Simulation summary

Compound & Case & Method & Remark & Result \\
\hline
dissociation of adsorbed CH3CH2C(O)CHCCHCH into adsorbed CH3CH2C(O)CHCCHC and H on Ir(211) & - & r²SCAN+rVV10//rev-vdW-DF2 & the same calculation in rev-vdW-DF2 missed its lab check & intrinsic activation energy of the surface step, from the adsorbed reactant 0.83 eV \\
reaction chd* → cyclo[CH2CHCHCHCHCH]* + H* on Mo(110) precovered with 10.7 H per nm² & 1.12 nm² cell, chd: 1,3-cyclohexadiene & RPBE//rev-vdW-DF2 & - & intrinsic activation energy of the surface step, from the adsorbed reactant 0.27 eV; transition-state energy relative to that on the clean surface, both referenced to the gas phase 0.42 eV \\
Al(N(CH$_3$)$_2$)Br* → Al(N(CH$_3$)$_2$)* + Br* on the Al/Sc-terminated Al$_3$Sc(111) surface & - & RPBE//rev-vdW-DF2 & - & intrinsic activation energy of the surface step, from the adsorbed reactant 0.20 eV \\
elementary step CH$_3$N(CH$_3$)CH$_2$CN(CH)CH$_3$* → CH$_3$N(CH$_2$)CH$_2$CN(CH)CH$_3$* + H* at the Al/Co-terminated (110) surface of CoAl & - & rev-vdW-DF2 & this method missed its lab check & intrinsic activation energy of the surface step, from the adsorbed reactant 0.65 eV \\
elementary step Ti(NH$_3$)Cl$_3$* → Ti(NH$_3$)Cl$_2$* + Cl* at the N/Ti-terminated (100) surface of TiN & - & optB88-vdW//rev-vdW-DF2 & the same calculation in rev-vdW-DF2 missed its lab check & intrinsic activation energy of the surface step, from the adsorbed reactant 0.94 eV \\
reaction Ru(cymene)* → Ru(cyclo[C(CH(CH3)2)CHCHC(CH2)CHCH])* + H* on Ru(0001) & cymene: p-cymene & RPBE//rev-vdW-DF2 & - & intrinsic activation energy of the surface step, from the adsorbed reactant 1.04 eV \\
the reaction SiCl2F* → SiClF* + Cl* on Si-terminated tetragonal MoSi2(112) & - & RPBE//rev-vdW-DF2 & the saddle has no imaginary mode on a rigid slab & intrinsic activation energy of the surface step, from the adsorbed reactant 0.49 eV \\
the reaction cyclo[CH2CH2CHCHCH]* → CpH* + H* on Si-terminated Mo3Si(110) & - & rev-vdW-DF2 & this method missed its lab check & intrinsic activation energy of the surface step, from the adsorbed reactant 0.79 eV \\
the reaction CH3N* → CH2N* + H* on Al-terminated Al3Ta(110) & - & r²SCAN+rVV10//rev-vdW-DF2 & the same calculation in rev-vdW-DF2 missed its lab check & intrinsic activation energy of the surface step, from the adsorbed reactant 1.39 eV \\
the reaction Ni(cyclo[CCHCHCHCH])(NO)* → Ni(NO)* + cyclo[CCHCHCHCH]* on Ni/Si-terminated NiSi(111) & - & r²SCAN+rVV10//rev-vdW-DF2 & the same calculation in rev-vdW-DF2 missed its lab check & intrinsic activation energy of the surface step, from the adsorbed reactant 1.56 eV \\
Al(CH$_3$)Br dissociation into AlBr and CH$_3$ on the Al-terminated (110) surface of γ-TiAl & - & rev-vdW-DF2 & this method missed its lab check & intrinsic activation energy of the surface step, from the adsorbed reactant 0.41 eV \\
surface reaction SiHCH$_3$(a) → CH$_3$(a) + SiH(a) on Si-terminated MnP-structured RhSi(011) (axes b < a < c) & - & rev-vdW-DF2 & this method missed its lab check & intrinsic activation energy of the surface step, from the adsorbed reactant 0.89 eV \\
HCO* → CO* + H* on the Si-terminated CoSi$_2$(111) surface & - & optB88-vdW//rev-vdW-DF2 & the same calculation in rev-vdW-DF2 missed its lab check & intrinsic activation energy of the surface step, from the adsorbed reactant 1.02 eV \\
SiF$_2$CH$_3$* → SiFCH$_3$* + F* on the Si-terminated NiSi$_2$(111) surface & - & rev-vdW-DF2 & this method missed its lab check & intrinsic activation energy of the surface step, from the adsorbed reactant 0.93 eV \\
reaction SiF* → F* + Si* on Ru/Si-terminated CsCl-type RuSi(110) & - & RPBE//rev-vdW-DF2 & - & intrinsic activation energy of the surface step, from the adsorbed reactant 1.15 eV \\
reaction Ti(N(CH3)2)* → Ti(CH3NCH2)* + H* on Si-terminated C49-TiSi2(021) (axes a < c < b) & - & rev-vdW-DF2 & this method missed its lab check; the barrier may be too low, as DFT didn't follow the whole path & intrinsic activation energy of the surface step, from the adsorbed reactant 0.99 eV \\
reaction CpH* → (Cp)* + H* on Sc/Si-terminated ScSi(010) (axes c < a < b) & - & r²SCAN+rVV10//rev-vdW-DF2 & the same calculation in rev-vdW-DF2 missed its lab check & intrinsic activation energy of the surface step, from the adsorbed reactant 0.25 eV; apparent activation energy relative to the gas-phase reactant -1.24 eV \\
N(CH$_3$)$_2$* → CH$_3$NCH$_2$* + H* on the Al-terminated RuAl(100) surface & - & RPBE//rev-vdW-DF2 & - & intrinsic activation energy of the surface step, from the adsorbed reactant 1.16 eV \\
the reaction Rh(acac)(cod)* → Rh(CH3C(O)CHC(CH2)O)(cod)* + H* on Rh(111) precovered with 10.2 H per nm² & 1.57 nm² cell, acac: acetylacetonate, cod: 1,5-cyclooctadiene & rev-vdW-DF2 & this method missed its lab check on clean surfaces' barriers & intrinsic activation energy of the surface step, from the adsorbed reactant 0.59 eV; transition-state energy relative to that on the clean surface, both referenced to the gas phase 0.49 eV \\
elementary step SiH$_3$CH$_2$CHCH$_2$* → SiH$_2$CH$_2$CHCH$_2$* + H* at the Co/Si-terminated (100) surface of CoSi & - & RPBE//rev-vdW-DF2 & the barrier may be too low, as DFT didn't follow the whole path; it probably has a faster way to split & intrinsic activation energy of the surface step, from the adsorbed reactant 0.31 eV; apparent activation energy relative to the gas-phase reactant -0.72 eV \\
process Mo(NH$_2$)Cl(a) → Mo(HCl)(NH)(a) on a β-Mo$_2$N(001) slab terminated by Mo/N & - & RPBE//rev-vdW-DF2 & the program warned about an electronic state & intrinsic activation energy of the surface step, from the adsorbed reactant 2.70 eV \\
SiCl$_2$F(ads) → SiCl$_2$(ads) + F(ads) on Si-terminated IrSi(011) (axes b < a < c) & - & optB88-vdW//rev-vdW-DF2 & the same calculation in rev-vdW-DF2 missed its lab check & intrinsic activation energy of the surface step, from the adsorbed reactant 0.32 eV \\
the reaction Cu(hfac)(vtms)* → Cu(CF3C(O)CC(CF3)O)(vtms)* + H* on Al-terminated θ-CuAl2(001) precovered with 15.9 Al per nm² & 1.83 nm² cell, hfac: hexafluoroacetylacetonate, vtms: vinyltrimethylsilane, SiC5H12 & RPBE//rev-vdW-DF2 & the surface itself rearranges; a bond is so stretched that an adsorbate may be little more than its pieces; an adsorbed state may be short-lived; it may split as it lands; the barrier may be far too high, as the path may not begin at the reactant's lowest pose & intrinsic activation energy of the surface step, from the adsorbed reactant 2.10 eV \\
loss of one N atom from adsorbed CH$_3$N to the Co(0001) surface, leaving CH$_3$* and N* & - & RPBE//rev-vdW-DF2 & - & intrinsic activation energy of the surface step, from the adsorbed reactant 1.67 eV \\
reaction Ni(iPr-amd)2* → Ni(CH3CH(CH2)NC(CH3)NCH(CH3)CH3)(iPr-amd)* + H* on Al/Ni-terminated NiAl(110) precovered with 2.4 CH3 per nm² & 1.64 nm² cell, iPr-amd: N,N'-diisopropylacetamidinate & r²SCAN+rVV10//rev-vdW-DF2 & the same calculation in rev-vdW-DF2 missed its lab check on clean surfaces' barriers & intrinsic activation energy of the surface step, from the adsorbed reactant 1.04 eV \\
scission of surface-bound CCHCHCCC into surface-bound CCHCHC and C2 on the Al/Ir termination of IrAl(110) & - & RPBE//rev-vdW-DF2 & - & intrinsic activation energy of the surface step, from the adsorbed reactant 1.77 eV \\
C$_2$H$_5$(ads) → C$_2$H$_4$(ads) + H(ads) on Si-terminated PtSi(011) (axes b < a < c) & - & RPBE//rev-vdW-DF2 & - & intrinsic activation energy of the surface step, from the adsorbed reactant 1.55 eV \\
the reaction SiClF* → SiCl* + F* on Ni-terminated δ-Ni2Si(100) (axes b < a < c) & - & RPBE//rev-vdW-DF2 & - & intrinsic activation energy of the surface step, from the adsorbed reactant 1.00 eV \\
detachment of CH$_3$NCH$_2$ from surface-bound Hf(CH$_3$NCH$_2$), with both CH$_3$NCH$_2$ and Hf staying adsorbed, on Hf/N-terminated HfN(100) & - & r²SCAN+rVV10//rev-vdW-DF2 & the same calculation in rev-vdW-DF2 missed its lab check; the program warned about an electronic state & intrinsic activation energy of the surface step, from the adsorbed reactant 1.53 eV \\
formation of adsorbed atomic Al and adsorbed N(CH$_3$)$_3$ from Al(N(CH$_3$)$_3$)* on Cu(111) & - & RPBE//rev-vdW-DF2 & - & intrinsic activation energy of the surface step, from the adsorbed reactant 0.84 eV \\